Formula & Symmetry & System & Method & Remark & Result \\
\hline
β-Ga2O3 & C2/m & Fe on Ga's site next to interstitial H, on the Ga site with 6 O neighbours at a mean 2.00 Å, net spin 5 μB at charge +1 and 4 μB at charge 0, in a metastable form at charge +1 & hybrid DFT (HSE06) & such barriers missed their lab check, and real ones can be far lower & classical electron trapping barrier from configuration-coordinate potential energy curves, defect charge +1 before capture 0.01 eV; Marcus activation energy for electron capture by the defect in charge state +1 0.01 eV \\
F-terminated α-Al$_{2}$O$_{3}$(0001) (10.2 F/nm²) & - & ligand transfer F* + Sn(acac)2 → acac* + SnF(acac), which hands acac to a top Al atom (originally bonded to 2 O and 2 F), in-plane supercell area: 1.37 nm2 & rev-vdW-DF2//r²SCAN+rVV10 & r2SCAN+rVV10 missed its lab check on barriers; a lower path may exist; a more strongly bound state lies off this path; the saddle covers only part of the step; the saddle may be that of another motion; the starting site has a lower form & highest overall barrier between any state and a later state, with the desorption step counted 0.78 eV \\
α-cristobalite SiO2(101) with 4.9 single silanols per nm² & - & band of the antisymmetric C-H stretch of CH2 bonded to C and O (the higher in wavenumber of 2 such; one mode per cell) at the reacting site after the step O-HfCl3* + glycol → O-HfCl2(OCH2CH2OH)* + HCl (earlier: HfCl4 binds at O-H and loses Cl as HCl), 1.6 nm² cell & rev-vdW-DF2 & the product may have lower forms & average length of the stretching bonds 1.102 angstrom \\
TaN & P$\bar{6}$m2 & interstitial platinum diffusion & DFT (r2SCAN) & - & Bader charge on Pt at the saddle point -0.57 e; transition-state platinum magnetic moment 0 μB; relaxation volume at the saddle point 30.8 Å^3; nearest platinum-nitrogen distance at the transition state 1.92 angstrom; nearest platinum-tantalum distance at the transition state 2.31 angstrom \\
orthorhombic Hf$_{0.5}$Zr$_{0.5}$O$_{2}$(100) slab supported on non-crystalline SiO$_{2}$ & - & O atom (bonded to 2 Si at 1.60 to 1.67 Å with an angle of 119°; 4.6 Å from the defect's centre; 1.8 Å into the amorphous SiO2 from the interface) at an O vacancy with 2 La in place of Hf and Zr beside it (charge 0; 0.8 Å into the orthorhombic Hf0.5Zr0.5O2 from the interface) in a stack & PBEsol ΔSCF on HSE06 geometries & atoms' shifts narrowly missed their lab check; one small model of the interface; the alloy is an ordered stand-in; includes a wider rearrangement of the stack; atoms move off their sites & O 1s chemical shift relative to the same atom in the absence of the defect 2.24 eV; initial-state contribution to the O 1s core-level shift relative to the same atom without the defect 1.63 eV; final-state component of the O 1s CLS vs. the same atom in the defect-free cell 0.61 eV \\
non-crystalline In–Ga–Zn oxide with [In]:[Ga]:[Zn] = 1:1:2 & - & O atom (bonded to 2 In, 1 Ga and 1 Zn at 1.96 to 2.18 Å), non-defective cell, melt-quench realization 7 & HSE06 on r²SCAN geometries & such values missed their lab check; a learned potential made the glass & C_Q(¹⁷O) 3.30 MHz \\
gaseous Sn(NEtMe)3 & - & name: tris(ethylmethylamido)tin & G0W0@ωB97X-D3(BJ)//ωB97X-D3(BJ) & not checked against measurements & IE of occupied level 7, numbered from the top with degenerate levels merged 11.0 eV; IE of occupied level 8, numbered from the top with degenerate levels merged 12.2 eV; IE of occupied level 9, numbered from the top with degenerate levels merged 12.4 eV; IE of occupied level 10, numbered from the top with degenerate levels merged 12.5 eV; IE of occupied level 11, numbered from the top with degenerate levels merged 12.8 eV; IE of occupied level 12, numbered from the top with degenerate levels merged 13.0 eV \\
reaction [Pb(H$_{2}$PO$_{4}$)(H$_{2}$O)$_{4}$]⁺ + H$_{2}$PO$_{4}$⁻ ⇌ [Pb(H$_{2}$PO$_{4}$)$_{2}$(H$_{2}$O)$_{3}$] + H$_{2}$O in water & - & ligand, in any protonation state: phosphate & ωB97M-V/SMD//B3LYP-D4 with no outer waters & this method missed its lab check; the method's mean absolute error on like measurements is 9.3 log units & log10 of the complex formation constant at 25 °C 7.1; Δ$_{r}$G⦵(25 °C) -40.6 kJ mol⁻¹ \\
amorphous gallium zinc oxide with an atomic Ga:Zn ratio of 2:1 & - & O atom (bonded to 2 Ga and 1 Zn; 3.17 Å from the defect) at an O vacancy (charge 0; the missing O was bonded to 3 Ga; nearest metals Ga at 1.3 Å, Ga at 1.8 Å, Ga at 2.9 Å, Zn at 3.4 Å and Ga at 3.5 Å) & DFT (r2SCAN) & such values missed their lab check; a learned potential made the glass; includes a lasting rearrangement of the glass & C_Q(¹⁷O) -3.77 MHz; asymmetry parameter of the nuclear quadrupole interaction 0.70 \\
Bi3SbTe6 & R-3m & interstitial O, an ordered alloy, with the pure elements as reservoirs & hybrid DFT (HSE06) & a lower state may be missing; not checked against measurements & formation energy for E$_{F}$ in the middle of the band gap -0.46 eV; defect charge state q (E$_{F}$ at midgap) 0.00 e; formation energy in the 0 charge state with the Fermi level at the valence band maximum -0.46 eV; formation energy in the -2 charge state with the Fermi level at the valence band maximum 0.58 eV \\
gas-phase proton-transfer reaction Si(NH$_{2}$)(OCH$_{3}$)$_{3}$ + NH$_{3}$ → Si(NH$_{2}$)$_{2}$(OCH$_{3}$)$_{2}$ + CH$_{3}$OH & - & - & PW6B95-D3(BJ)//ωB97X-D3(BJ) & the same calculation in ωB97M-V missed its lab check on activation energies & H(TS) − H(separated reactants) at 298 K on the singlet (S = 0) surface 102.8 kJ mol⁻¹ \\
cluster of 4 Nb atoms on a MoSe$_{2}$ monolayer & - & lowest-energy structure found, unreacted with the surface & r²SCAN+rVV10 & this method missed its lab check; rests on an intact structure that is metastable against reacting with the surface & reaction energy for dissociation into adsorbed fragments of 2 and 2 atoms 4.30 eV \\